Simulation summary

With ωB97X-D3(BJ), we obtain for the gas-phase protolysis Hf(N(CH3)2)3Cp + HCOOH → Hf(N(CH3)2)2(HCOO)Cp + HN(CH3)2 a length of the reacting Hf–N bond in the first reactant of 2.05 angstrom, a first-reactant Mayer bond order for the Hf–N bond that undergoes reaction of 1.04, an atomic charge of Hf in the first reactant from Hirshfeld population analysis of 0.63 e, a length of the reacting H–O bond in the second reactant of 0.97 angstrom and a BO_Mayer(H–O) of the reacting bond in reactant 2 of 0.95.